Compound & Symmetry & Case & measured & Theory & Remark & Result \\
\hline
tetragonal Ti2Cu2In intermetallic & P4/mbm & - & - & DFT-r2SCAN & - & E_form -0.19 eV per atom \\
monoclinic potassium sodium lutetium oxide (K3Na3Lu8O15) & C2/m & - & - & r2SCANh & - & net spin moment 0.00 Bohr magnetons per atom \\
rhombohedral rubidium sodium arsenide (RbNa5As2) & R-3m & - & - & r2SCAN+rVV10 & - & E_form -0.51 eV per atom \\
orthorhombic YbAs2O4Cl & Pnc2 & - & - & DFT-PBEsol & - & Hubbard-I f-to-conduction-band excitation energy 8.0 eV \\
Ra2LaPaO6 & P21/c & - & - & DFT-r2SCAN & - & calculated density 8.24 g/cm^3; ΔE vs. competing phases -81 meV atom⁻¹; crystal binding energy relative to isolated atoms 6.54 eV per atom \\
triclinic Te7SCl2 & P1 & - & - & r2SCAN+D4 & - & atomic volume 36.1 Å^3/atom \\
Cu2Ni6O7(OH)2 & C2/m & - & - & r2SCAN+rVV10 & - & site magnetic moment (max.) 1.61 μ_B; spontaneous magnetization 0.00 T; energy gain of the FM state over the most stable alternative spin configuration -58 meV per magnetic atom \\
rhombohedral Na3Y3Po2Se4 & R3m & - & - & r2SCAN+rVV10 & - & calculated density 5.31 g/cm^3; ΔE vs. competing phases 31 meV atom⁻¹; crystal binding energy relative to isolated atoms 4.41 eV per atom \\
rhombohedral lithium manganese rhenium oxide (Li2MnReO6) & R3 & - & - & DFT-r2SCAN & - & E_form -2.00 eV per atom \\
tetragonal Cs4RhSbCl12 & P4/mmm & - & - & r2SCAN+rVV10 & - & E_form -1.67 eV per atom \\
RbOH·H2O & Cm & - & - & r2SCAN+D3 & - & net spin moment 0.00 Bohr magnetons per atom \\
tetragonal cobalt manganese fluoride (CoMnF4) & I41md & - & - & r2SCAN+U+rVV10 & - & net spin moment 0.00 Bohr magnetons per atom \\
orthorhombic protactinium cobalt germanide (PaCoGe) & Pnma & - & - & DFT-r2SCAN & - & calculated smallest valence-to-conduction band separation at the same k-point 0.51 eV \\
trigonal radium strontium iodide (RaSr2I6) & P31m & - & - & r2SCAN+rVV10 & - & E_form -1.96 eV per atom \\
orthorhombic vanadium technetium oxide (V2Tc2O9) & Immm & - & - & r2SCAN+U & - & site magnetic moment (max.) 1.11 μ_B; spontaneous magnetization 0.00 T; energy gain of the FM state over the most stable alternative spin configuration -236 meV per magnetic atom \\
La2MgRuO6 & P21/c & - & - & DFT-r2SCAN & - & maximum spin polarization of the current over all directions 0.0 %; maximal altermagnetic spin-splitting energy 0.00 eV; average AM spin splitting 0.000 eV; energy of the lowest non-altermagnetic order relative to the lowest altermagnetic order -8.4 meV per magnetic atom \\
orthorhombic terbium nickel platinum germanide (TbNiPtGe) & Pna21 & - & - & DFT-PBE & - & shear modulus G 42 GPa; elastic modulus (E) 114 GPa \\
olivine-type Mn2GeSe4 & - & - & - & DFT-r2SCAN & - & site magnetic moment (max.) 4.40 μ_B; spontaneous magnetization 0.00 T; energy gain of the FM state over the most stable alternative spin configuration -57 meV per magnetic atom \\
L12 Pt3Pb & Pm-3m & - & - & DFT-PBE & - & B_0 172 GPa \\
trigonal Lu2NCl2 & P-3m1 & - & - & r2SCAN+rVV10 & - & atomic volume 18.8 Å^3/atom \\
orthorhombic cobalt chromium oxide (Co4Cr16O39) & Pmm2 & - & - & r2SCAN+U & - & calculated density 5.01 g/cm^3; ΔE vs. competing phases 72 meV atom⁻¹; N(E_F) 0.15 per eV per atom \\
V2O3 & P21/m & - & - & r2SCAN+U & - & net spin moment 0.00 Bohr magnetons per atom \\
hexagonal YPt3Be2 intermetallic & P6/mmm & - & - & DFT-PBE & - & net spin moment 0.00 Bohr magnetons per atom \\
triclinic Li2Fe2(SO4)2F3 & P1 & - & - & r2SCAN+U & - & calculated density 3.08 g/cm^3 \\
CdSnP2 chalcopyrite & - & - & formation enthalpy -89.8 kJ/mol & r2SCANh & - & E_form -0.19 eV per atom \\
monoclinic Li2BeB2O5 & C2 & - & - & DFT-HSE06 & - & atomic volume 7.0 Å^3/atom \\
tetragonal SrZn(CN2)2 & I-42d & - & - & G0W0 with the Bethe-Salpeter equation (from r2SCAN) & estimated for the indirect exciton, with the direct one at 5.40 eV & calculated optical gap E_opt from G_0W_0 plus the Bethe-Salpeter equation 5.06 eV \\
SrMn2N2 & P-3m1 & - & - & DFT-r2SCAN & - & calculated density 5.41 g/cm^3; ΔE vs. competing phases 55 meV atom⁻¹; crystal binding energy relative to isolated atoms 4.22 eV per atom \\
cubic zinc scandium sulfide (ZnSc2S4) & Fd-3m & - & - & HSE06+D3 & - & E_form -1.87 eV per atom \\
triclinic Na2Cu2Si4O11 & P-1 & - & - & DFT-r2SCAN & - & net spin moment 0.00 Bohr magnetons per atom \\
monoclinic MgSi(PO4)2 & C2 & no spin & - & DFT-r2SCAN & - & atomic volume 14.0 Å^3/atom \\
CsPbSn & P1 & - & - & DFT-r2SCAN & - & calculated density 5.42 g/cm^3; crystal binding energy relative to isolated atoms 2.53 eV per atom \\